We ran DD-PBE0 on chlorine substituting for oxygen in amorphous In2O3 (remark: a learned potential made the glass; not checked against measurements; the sites that gave a value needn't be typical; some of the neutral vacancies are shallow in r2SCAN, and may ionise in a larger cell) and found that its standard deviation over sites of the Fermi level, counted upwards from the conduction band minimum, at which the ion takes two electrons and parts into a neutral O vacancy and a distant ion (charge +1) is 0.12 eV.
When Cl-doped amorphous In-Ga-O (one Cl_O, In:Ga = 2:1) is calculated with DFT-r2SCAN (remark: a learned potential made the glass; not checked against measurements; only 4 of 8 sites gave a value; the sites that gave a value needn't be typical; some of the neutral vacancies are shallow in r2SCAN, and may ionise in a larger cell), the standard deviation over sites of the Fermi level, counted upwards from the conduction band minimum, at which the ion takes two electrons and parts into a neutral O vacancy and a distant ion (charge +1) is 0.34 eV.